{"formula": "Mg11As4Se5", "sg": "R-3m", "xc": "r2SCAN", "magnetic moment per atom [μ_B/atom]": 0.00}
{"formula": "CsNb3O6", "sg": "Cm", "case": "(131) surface", "xc": "r2SCAN+rVV10", "surface energy per unit area [J/m²]": 0.70}
{"formula": "BaSr2Ca2Si2N6", "sg": "C2/c", "xc": "r2SCAN+U ΔSCF, scaled to measurement", "estimated energy of the first Ce³⁺ 4f–5d absorption band [eV]": 1.60}
{"formula": "Li3Mg22TiGe13", "sg": "R3", "case": "(0001) surface", "xc": "r2SCAN", "r2SCAN molecular adsorption energy of NH3 [eV]": -1.56}
{"formula": "Ru4Zn2SnGe", "sg": "P4/mmm", "xc": "r2SCAN+rVV10", "V/N [Å^3/atom]": 14.0}
{"formula": "yttrium oxysulphate (Y2O2(SO4))", "sg": "C2/c", "case": "(20-1) surface", "xc": "r2SCAN+rVV10", "surface energy per unit area [J/m²]": 0.98}
{"formula": "Sn2TeBr2", "sg": "R-3m", "xc": "HSE06", "calculated electronic band gap [eV]": 1.59}
{"formula": "CaBi2O6", "sg": "P-31m", "xc": "r2SCAN+rVV10", "shear modulus G [GPa]": 45, "Young modulus [GPa]": 117}